Calculated properties

Ga₃SeS₂ [P-1, no. 2]; HSE06+D3(BJ); calculated band gap 2.12 eV
Al₃InPAs₃ [Pmm2, no. 25], -1% uniaxial strain along [010]; PBEsol (remark: without LO-TO splitting); highest zone-center phonon 414 cm⁻¹
AuAgPt₂ [P2/m, no. 10]; HISS; calculated band gap 0.00 eV
V₂Sr₃O₆ [I4/mmm, no. 139]; PBEsol (remark: doubtful); lowest optical phonon at the zone centre (negative if imaginary) 94.96 cm⁻¹
WC-type ZrS, +1% biaxial strain in the (10-10) plane; r2SCAN+SOC; density of states within about 0.2 eV of the Fermi level 0.077 states/eV per atom; energy relative to the unstrained cell 2.990 meV/atom; mean in-plane stress, positive in tension 2.724 GPa
TiZn₂O₄ [P-3m1, no. 164]; HSE06; density 4.987 g/cm³; mean distance to the nearest neighbour 1.885 Å; lattice constant a 6.052 Å; lattice constant c 5.094 Å; mean distance from the Zn site to its 6 nearest neighbours 2.153 Å; vs expt.: TiZn2O4 (spinel, Fd-3m): density = 5.12 g/cm³
Pt₆MoMg [P4/mmm, no. 123]; optB86b-vdW; volume 15.3 Å³ per atom
Cd3Mn3S2Se4 [P-3m1]; LDA (remark: not the ground state; doubtful: it includes the strain energy of another functional's geometry); formation energy -0.41 eV per atom
anti-CdI2-type Ti₂O, +2% uniaxial strain along [1-100], other dimensions held; OFR2; density of states within about 0.2 eV of the Fermi level 0.347 states/eV per atom; mean Fermi velocity 3.956 10⁵ m/s; energy relative to the unstrained cell 5.396 meV/atom; uniaxial stress, positive in tension 6.785 GPa
Mo₂SSeTe₂ [R3m, no. 160], -2.4% biaxial strain in the (0001) plane; rVV10; lowest optical phonon at the zone centre (negative if imaginary) 24.75 cm⁻¹
Hf3TiAl2C2 [P3m1]; r²SCAN; phonon-limited resistivity at 300 K 14.8 μΩ cm
InLaO₃ [P6₃/mmc, no. 194], -3% uniaxial strain along [11-20], other dimensions held; r²SCAN; mean distance to the nearest neighbour 2.154 Å; shortest distance from La to its first shell of neighbours 2.401 Å; longest distance from La to its first shell of neighbours 2.419 Å
VNbSc₂O₇ [Cm, no. 8]; HSE06; volume 13.5 Å³ per atom
AlMn₂Ge [I4mm, no. 107], on the lattice of Mn2GaGe; PBEsol; density of states within about 0.2 eV of the Fermi level 0.623 states/eV per atom; mean Fermi velocity 2.072 10⁵ m/s
AlZnScO₄ [R3m, no. 160], -1.2% uniaxial strain along [0001]; PBEsol on HSE06 bands+SOC; electron mobility at 300 K (mean over directions) 159.7 cm²/(V s); electron mobility at 300 K (along the stress) 125.6 cm²/(V s); electron mobility at 300 K (across the stress, on average) 176.7 cm²/(V s)
BaCaAg2P2 [P-3m1]; PET-OMAD-S (machine-learned potential); lowest optical phonon at the zone centre (negative if imaginary) 64.05 cm⁻¹
WMgO₄ [I4₁/a, no. 88]; TASK; calculated smallest direct gap 4.152 eV; vs expt.: WMgO4 (wolframite, P2/c): band gap = 4.06 eV (direct, optical absorption)
Sc3Ni2Hg [P4/mmm], on the lattice of Sc3Ni2Zn; PBEsol; lowest optical phonon at the zone centre (negative if imaginary) 75.40 cm⁻¹
Hf₂N₂S [I4/mmm, no. 139]; r²SCAN; mean electronic relative permittivity 5.623; long-wavelength refractive index (mean over directions) 2.371
Zn3Ga2Se6 [R3], +2% uniaxial strain along [0001]; PBEsol; volume 23.6 Å³ per atom
SnGeSi [P-3m1, no. 164]; vdW-DF3-opt2; calculated band gap 0.00 eV
InCu₂TlCl₆ [R-3, no. 148], at 2 GPa; PET-OMat-S (machine-learned potential) (remark: without LO-TO splitting); highest zone-center phonon 286 cm⁻¹
RbBa2TaO5 [Immm]; r²SCAN; formation energy -2.95 eV per atom
BaKSeI [P4/mmm, no. 123]; HSE06; calculated smallest direct gap 3.211 eV